r²SCAN+rVV10 run on CsS(101) [Immm]/CdP2(110) [Pna21] interface, coincidence cell 3 finished: work of separation = 0.532 J/m², shortest distance across = 2.61 Å, interface dipole = -2.82 eV
r²SCAN+rVV10 with HSE06 band edges run on ZrGeTe4(010) [Cmc21]/CaF2(110) [Fm-3m] finished: valence offset (film less substrate) = 4.44 eV, conduction offset (film less substrate) = -4.42 eV